Simulation summary

crystal & space group & system & method & result \\
\hline
In4S3 & Pnnm & temperature: 600, bands: hse06, carriers: holes, doping: 19 & AMSET without the carriers' screening of phonons (r²SCAN's bands fitted to HSE06's, with spin-orbit coupling) & p-type carrier mobility at 600 K computed with AMSET 10 cm² V⁻¹ s⁻¹; hole mobility μ_h at 600 K along the second-highest-mobility axis (AMSET) 11 cm² V⁻¹ s⁻¹; polar optical phonon (POP) fraction of intrinsic hole scattering at 600 K 95 %; polar optical phonon scattering rate of holes in the pure crystal at 600 K 234.5 per ps; hole mobility at p = 10¹⁹ cm⁻³ and 600 K (AMSET) 10 cm² V⁻¹ s⁻¹; AMSET electrical conductivity at 600 K for a hole concentration of 10¹⁹ cm⁻³ 16 S/cm \\
AgCu3O2 & Cmce & temperature: 600, bands: hse06, carriers: holes, doping: 19 & AMSET without the carriers' screening of phonons (r²SCAN's bands fitted to HSE06's, with spin-orbit coupling) & p-type carrier mobility at 600 K computed with AMSET 10 cm² V⁻¹ s⁻¹; hole mobility μ_h at 600 K along the second-highest-mobility axis (AMSET) 6 cm² V⁻¹ s⁻¹; polar optical phonon (POP) fraction of intrinsic hole scattering at 600 K 87 %; polar optical phonon scattering rate of holes in the pure crystal at 600 K 133.3 per ps; hole mobility at p = 10¹⁹ cm⁻³ and 600 K (AMSET) 7 cm² V⁻¹ s⁻¹; AMSET electrical conductivity at 600 K for a hole concentration of 10¹⁹ cm⁻³ 12 S/cm \\
AgZnAuSiTe4 & I-4 & temperature: 600, bands: hse06, carriers: holes, doping: 19 & AMSET without the carriers' screening of phonons (r²SCAN's bands fitted to HSE06's, with spin-orbit coupling) & p-type carrier mobility at 600 K computed with AMSET 49 cm² V⁻¹ s⁻¹; hole mobility μ_h at 600 K along the second-highest-mobility axis (AMSET) 44 cm² V⁻¹ s⁻¹; polar optical phonon (POP) fraction of intrinsic hole scattering at 600 K 93 %; polar optical phonon scattering rate of holes in the pure crystal at 600 K 72.9 per ps; hole mobility at p = 10¹⁹ cm⁻³ and 600 K (AMSET) 40 cm² V⁻¹ s⁻¹; AMSET electrical conductivity at 600 K for a hole concentration of 10¹⁹ cm⁻³ 65 S/cm \\
LiCuAsP3 & P21 & temperature: 600, bands: hse06, carriers: holes, doping: 19 & AMSET without the carriers' screening of phonons (r²SCAN's bands fitted to HSE06's, with spin-orbit coupling) & p-type carrier mobility at 600 K computed with AMSET 103 cm² V⁻¹ s⁻¹; hole mobility μ_h at 600 K along the second-highest-mobility axis (AMSET) 127 cm² V⁻¹ s⁻¹; polar optical phonon (POP) fraction of intrinsic hole scattering at 600 K 65 %; polar optical phonon scattering rate of holes in the pure crystal at 600 K 16.6 per ps; hole mobility at p = 10¹⁹ cm⁻³ and 600 K (AMSET) 58 cm² V⁻¹ s⁻¹; AMSET electrical conductivity at 600 K for a hole concentration of 10¹⁹ cm⁻³ 94 S/cm \\
Bi2Ta3Te5 & I-43m & temperature: 600, bands: hse06, carriers: holes, doping: 19 & AMSET without the carriers' screening of phonons (r²SCAN's bands fitted to HSE06's, with spin-orbit coupling) & p-type carrier mobility at 600 K computed with AMSET 124 cm² V⁻¹ s⁻¹; hole mobility μ_h at 600 K along the second-highest-mobility axis (AMSET) 124 cm² V⁻¹ s⁻¹; polar optical phonon (POP) fraction of intrinsic hole scattering at 600 K 91 %; polar optical phonon scattering rate of holes in the pure crystal at 600 K 13.2 per ps; hole mobility at p = 10¹⁹ cm⁻³ and 600 K (AMSET) 90 cm² V⁻¹ s⁻¹; AMSET electrical conductivity at 600 K for a hole concentration of 10¹⁹ cm⁻³ 145 S/cm \\
TlYTe2 & R-3m & temperature: 600, bands: hse06, carriers: holes, doping: 19 & AMSET without the carriers' screening of phonons (r²SCAN's bands fitted to HSE06's, with spin-orbit coupling) & p-type carrier mobility at 600 K computed with AMSET 54 cm² V⁻¹ s⁻¹; hole mobility μ_h at 600 K along the second-highest-mobility axis (AMSET) 48 cm² V⁻¹ s⁻¹; polar optical phonon (POP) fraction of intrinsic hole scattering at 600 K 98 %; polar optical phonon scattering rate of holes in the pure crystal at 600 K 152.9 per ps; hole mobility at p = 10¹⁹ cm⁻³ and 600 K (AMSET) 50 cm² V⁻¹ s⁻¹; AMSET electrical conductivity at 600 K for a hole concentration of 10¹⁹ cm⁻³ 80 S/cm \\
Cu2AuVSe4 & P31 & temperature: 600, bands: hse06, carriers: holes, doping: 19 & AMSET without the carriers' screening of phonons (r²SCAN's bands fitted to HSE06's, with spin-orbit coupling) & p-type carrier mobility at 600 K computed with AMSET 67 cm² V⁻¹ s⁻¹; hole mobility μ_h at 600 K along the second-highest-mobility axis (AMSET) 69 cm² V⁻¹ s⁻¹; polar optical phonon (POP) fraction of intrinsic hole scattering at 600 K 90 %; polar optical phonon scattering rate of holes in the pure crystal at 600 K 30.5 per ps; hole mobility at p = 10¹⁹ cm⁻³ and 600 K (AMSET) 40 cm² V⁻¹ s⁻¹; AMSET electrical conductivity at 600 K for a hole concentration of 10¹⁹ cm⁻³ 64 S/cm \\
Ag3Cu3P2S8 & P1 & - & AMSET without the carriers' screening of phonons (r²SCAN's bands fitted to HSE06's, with spin-orbit coupling) & p-type carrier mobility at 600 K computed with AMSET 14 cm² V⁻¹ s⁻¹; p-type PF_max (AMSET, 600 K) 6.5 μW/(cm K²); Seebeck coefficient calculated with AMSET at 600 K and a hole concentration of 10¹⁹ cm⁻³ 381 μV K⁻¹; figure of merit zT at 600 K and optimal hole doping, using an assumed value of κ_l 0.29; hole mobility μ_h at 600 K along the second-highest-mobility axis (AMSET) 15 cm² V⁻¹ s⁻¹; polar optical phonon scattering rate of holes in the pure crystal at 600 K 110.2 per ps \\
Ba4As2Se & I-42d & temperature: 600, bands: hse06, carriers: holes, doping: 19 & AMSET without the carriers' screening of phonons (r²SCAN's bands fitted to HSE06's, with spin-orbit coupling) & p-type carrier mobility at 600 K computed with AMSET 4 cm² V⁻¹ s⁻¹; hole mobility μ_h at 600 K along the second-highest-mobility axis (AMSET) 4 cm² V⁻¹ s⁻¹; polar optical phonon (POP) fraction of intrinsic hole scattering at 600 K 99 %; polar optical phonon scattering rate of holes in the pure crystal at 600 K 359.0 per ps; hole mobility at p = 10¹⁹ cm⁻³ and 600 K (AMSET) 4 cm² V⁻¹ s⁻¹; AMSET electrical conductivity at 600 K for a hole concentration of 10¹⁹ cm⁻³ 6 S/cm \\
GeSbTe3 & Pc & - & AMSET without the carriers' screening of phonons (r²SCAN's bands fitted to HSE06's, with spin-orbit coupling) & p-type carrier mobility at 600 K computed with AMSET 1 cm² V⁻¹ s⁻¹; p-type PF_max (AMSET, 600 K) 1.7 μW/(cm K²); Seebeck coefficient calculated with AMSET at 600 K and a hole concentration of 10¹⁹ cm⁻³ 499 μV K⁻¹; figure of merit zT at 600 K and optimal hole doping, using an assumed value of κ_l 0.10; hole mobility μ_h at 600 K along the second-highest-mobility axis (AMSET) 1 cm² V⁻¹ s⁻¹; polar optical phonon scattering rate of holes in the pure crystal at 600 K 301.5 per ps \\
MgSb2Te4 & R-3m & temperature: 600, bands: hse06, carriers: holes, doping: 19 & AMSET without the carriers' screening of phonons (r²SCAN's bands fitted to HSE06's, with spin-orbit coupling) & p-type carrier mobility at 600 K computed with AMSET 30 cm² V⁻¹ s⁻¹; hole mobility μ_h at 600 K along the second-highest-mobility axis (AMSET) 34 cm² V⁻¹ s⁻¹; polar optical phonon (POP) fraction of intrinsic hole scattering at 600 K 95 %; polar optical phonon scattering rate of holes in the pure crystal at 600 K 110.9 per ps; hole mobility at p = 10¹⁹ cm⁻³ and 600 K (AMSET) 27 cm² V⁻¹ s⁻¹; AMSET electrical conductivity at 600 K for a hole concentration of 10¹⁹ cm⁻³ 44 S/cm \\
Na2ZnSn4Ge & Cc & temperature: 600, bands: hse06, carriers: holes, doping: 19 & AMSET without the carriers' screening of phonons (r²SCAN's bands fitted to HSE06's, with spin-orbit coupling) & p-type carrier mobility at 600 K computed with AMSET 136 cm² V⁻¹ s⁻¹; hole mobility μ_h at 600 K along the second-highest-mobility axis (AMSET) 129 cm² V⁻¹ s⁻¹; polar optical phonon (POP) fraction of intrinsic hole scattering at 600 K 88 %; polar optical phonon scattering rate of holes in the pure crystal at 600 K 26.9 per ps; hole mobility at p = 10¹⁹ cm⁻³ and 600 K (AMSET) 105 cm² V⁻¹ s⁻¹; AMSET electrical conductivity at 600 K for a hole concentration of 10¹⁹ cm⁻³ 168 S/cm \\
CuAu2TaTe4 & P-42m & temperature: 600, bands: hse06, carriers: holes, doping: 19 & AMSET without the carriers' screening of phonons (r²SCAN's bands fitted to HSE06's, with spin-orbit coupling) & p-type carrier mobility at 600 K computed with AMSET 128 cm² V⁻¹ s⁻¹; hole mobility μ_h at 600 K along the second-highest-mobility axis (AMSET) 180 cm² V⁻¹ s⁻¹; polar optical phonon (POP) fraction of intrinsic hole scattering at 600 K 90 %; polar optical phonon scattering rate of holes in the pure crystal at 600 K 29.0 per ps; hole mobility at p = 10¹⁹ cm⁻³ and 600 K (AMSET) 81 cm² V⁻¹ s⁻¹; AMSET electrical conductivity at 600 K for a hole concentration of 10¹⁹ cm⁻³ 130 S/cm \\
ordered TlSe0.5S0.5 & Fmmm & temperature: 600, bands: hse06, carriers: holes, doping: 19 & AMSET without the carriers' screening of phonons (r²SCAN's bands fitted to HSE06's, with spin-orbit coupling) & p-type carrier mobility at 600 K computed with AMSET 13 cm² V⁻¹ s⁻¹; hole mobility μ_h at 600 K along the second-highest-mobility axis (AMSET) 8 cm² V⁻¹ s⁻¹; polar optical phonon (POP) fraction of intrinsic hole scattering at 600 K 94 %; polar optical phonon scattering rate of holes in the pure crystal at 600 K 286.7 per ps; hole mobility at p = 10¹⁹ cm⁻³ and 600 K (AMSET) 12 cm² V⁻¹ s⁻¹; AMSET electrical conductivity at 600 K for a hole concentration of 10¹⁹ cm⁻³ 20 S/cm \\
AgThNTe & P4/nmm & temperature: 600, bands: hse06, carriers: holes, doping: 19 & AMSET without the carriers' screening of phonons (r²SCAN's bands fitted to HSE06's, with spin-orbit coupling) & p-type carrier mobility at 600 K computed with AMSET 37 cm² V⁻¹ s⁻¹; hole mobility μ_h at 600 K along the second-highest-mobility axis (AMSET) 45 cm² V⁻¹ s⁻¹; polar optical phonon (POP) fraction of intrinsic hole scattering at 600 K 99 %; polar optical phonon scattering rate of holes in the pure crystal at 600 K 135.8 per ps; hole mobility at p = 10¹⁹ cm⁻³ and 600 K (AMSET) 31 cm² V⁻¹ s⁻¹; AMSET electrical conductivity at 600 K for a hole concentration of 10¹⁹ cm⁻³ 50 S/cm \\
hexagonal MoTe2 & - & temperature: 600, bands: hse06, carriers: holes, doping: 19 & AMSET without the carriers' screening of phonons (r²SCAN's bands fitted to HSE06's, with spin-orbit coupling) & p-type carrier mobility at 600 K computed with AMSET 89 cm² V⁻¹ s⁻¹; hole mobility μ_h at 600 K along the second-highest-mobility axis (AMSET) 122 cm² V⁻¹ s⁻¹; polar optical phonon (POP) fraction of intrinsic hole scattering at 600 K 88 %; polar optical phonon scattering rate of holes in the pure crystal at 600 K 16.0 per ps; hole mobility at p = 10¹⁹ cm⁻³ and 600 K (AMSET) 52 cm² V⁻¹ s⁻¹; AMSET electrical conductivity at 600 K for a hole concentration of 10¹⁹ cm⁻³ 84 S/cm \\
Na2CuSb & Cmcm & temperature: 600, bands: hse06, carriers: holes, doping: 19 & AMSET without the carriers' screening of phonons (r²SCAN's bands fitted to HSE06's, with spin-orbit coupling) & p-type carrier mobility at 600 K computed with AMSET 24 cm² V⁻¹ s⁻¹; hole mobility μ_h at 600 K along the second-highest-mobility axis (AMSET) 31 cm² V⁻¹ s⁻¹; polar optical phonon (POP) fraction of intrinsic hole scattering at 600 K 99 %; polar optical phonon scattering rate of holes in the pure crystal at 600 K 127.9 per ps; hole mobility at p = 10¹⁹ cm⁻³ and 600 K (AMSET) 22 cm² V⁻¹ s⁻¹; AMSET electrical conductivity at 600 K for a hole concentration of 10¹⁹ cm⁻³ 34 S/cm \\
CdSbAs & I212121 & temperature: 600, bands: hse06, carriers: holes, doping: 19 & AMSET without the carriers' screening of phonons (r²SCAN's bands fitted to HSE06's, with spin-orbit coupling) & p-type carrier mobility at 600 K computed with AMSET 85 cm² V⁻¹ s⁻¹; hole mobility μ_h at 600 K along the second-highest-mobility axis (AMSET) 114 cm² V⁻¹ s⁻¹; polar optical phonon (POP) fraction of intrinsic hole scattering at 600 K 98 %; polar optical phonon scattering rate of holes in the pure crystal at 600 K 64.4 per ps; hole mobility at p = 10¹⁹ cm⁻³ and 600 K (AMSET) 72 cm² V⁻¹ s⁻¹; AMSET electrical conductivity at 600 K for a hole concentration of 10¹⁹ cm⁻³ 116 S/cm \\
Zn2AuInTe4 & I-4 & - & AMSET without the carriers' screening of phonons (r²SCAN's bands fitted to HSE06's, with spin-orbit coupling) & p-type carrier mobility at 600 K computed with AMSET 51 cm² V⁻¹ s⁻¹; p-type PF_max (AMSET, 600 K) 17.0 μW/(cm K²); Seebeck coefficient calculated with AMSET at 600 K and a hole concentration of 10¹⁹ cm⁻³ 349 μV K⁻¹; figure of merit zT at 600 K and optimal hole doping, using an assumed value of κ_l 0.67; hole mobility μ_h at 600 K along the second-highest-mobility axis (AMSET) 49 cm² V⁻¹ s⁻¹; polar optical phonon scattering rate of holes in the pure crystal at 600 K 66.8 per ps \\
Cd3Se2S & Cc & - & AMSET without the carriers' screening of phonons (r²SCAN's bands fitted to HSE06's, with spin-orbit coupling) & p-type carrier mobility at 600 K computed with AMSET 10 cm² V⁻¹ s⁻¹; p-type PF_max (AMSET, 600 K) 8.4 μW/(cm K²); Seebeck coefficient calculated with AMSET at 600 K and a hole concentration of 10¹⁹ cm⁻³ 424 μV K⁻¹; figure of merit zT at 600 K and optimal hole doping, using an assumed value of κ_l 0.38; hole mobility μ_h at 600 K along the second-highest-mobility axis (AMSET) 9 cm² V⁻¹ s⁻¹; polar optical phonon scattering rate of holes in the pure crystal at 600 K 190.9 per ps \\
PbZnTe2 & R3m & temperature: 600, bands: hse06, carriers: holes, doping: 19 & AMSET without the carriers' screening of phonons (r²SCAN's bands fitted to HSE06's, with spin-orbit coupling) & p-type carrier mobility at 600 K computed with AMSET 20 cm² V⁻¹ s⁻¹; hole mobility μ_h at 600 K along the second-highest-mobility axis (AMSET) 18 cm² V⁻¹ s⁻¹; polar optical phonon (POP) fraction of intrinsic hole scattering at 600 K 93 %; polar optical phonon scattering rate of holes in the pure crystal at 600 K 159.6 per ps; hole mobility at p = 10¹⁹ cm⁻³ and 600 K (AMSET) 19 cm² V⁻¹ s⁻¹; AMSET electrical conductivity at 600 K for a hole concentration of 10¹⁹ cm⁻³ 30 S/cm \\
KPb4LaSe6 & I41/amd & temperature: 600, bands: hse06, carriers: holes, doping: 19 & AMSET without the carriers' screening of phonons (r²SCAN's bands fitted to HSE06's, with spin-orbit coupling) & p-type carrier mobility at 600 K computed with AMSET 29 cm² V⁻¹ s⁻¹; hole mobility μ_h at 600 K along the second-highest-mobility axis (AMSET) 43 cm² V⁻¹ s⁻¹; polar optical phonon (POP) fraction of intrinsic hole scattering at 600 K 98 %; polar optical phonon scattering rate of holes in the pure crystal at 600 K 161.0 per ps; hole mobility at p = 10¹⁹ cm⁻³ and 600 K (AMSET) 27 cm² V⁻¹ s⁻¹; AMSET electrical conductivity at 600 K for a hole concentration of 10¹⁹ cm⁻³ 43 S/cm \\
CuAgAsP3 & P21/c & - & AMSET without the carriers' screening of phonons (r²SCAN's bands fitted to HSE06's, with spin-orbit coupling) & p-type carrier mobility at 600 K computed with AMSET 77 cm² V⁻¹ s⁻¹; Seebeck coefficient calculated with AMSET at 600 K and a hole concentration of 10¹⁹ cm⁻³ 460 μV K⁻¹; hole mobility μ_h at 600 K along the second-highest-mobility axis (AMSET) 65 cm² V⁻¹ s⁻¹; polar optical phonon scattering rate of holes in the pure crystal at 600 K 19.0 per ps; polar optical phonon (POP) fraction of intrinsic hole scattering at 600 K 60 %; p-type power factor anisotropy at 600 K (AMSET, best-axis peak over worst-axis value at the same doping) 2.7 \\
Cu2ZnSiTe3S & Cm & - & AMSET without the carriers' screening of phonons (r²SCAN's bands fitted to HSE06's, with spin-orbit coupling) & p-type carrier mobility at 600 K computed with AMSET 73 cm² V⁻¹ s⁻¹; p-type PF_max (AMSET, 600 K) 22.7 μW/(cm K²); Seebeck coefficient calculated with AMSET at 600 K and a hole concentration of 10¹⁹ cm⁻³ 329 μV K⁻¹; figure of merit zT at 600 K and optimal hole doping, using an assumed value of κ_l 0.60; hole mobility μ_h at 600 K along the second-highest-mobility axis (AMSET) 43 cm² V⁻¹ s⁻¹; polar optical phonon scattering rate of holes in the pure crystal at 600 K 47.3 per ps \\